Computed values

At the r²SCAN+rVV10 level, tetragonal Ti5Si4 (001) on cubic HfRu (100), coincidence cell 4 shows a work per unit area to separate the interface into two free surfaces of 4.67 J/m², a smallest cross-interface atomic separation of 2.28 Å and a contact potential of 0.0192 eV.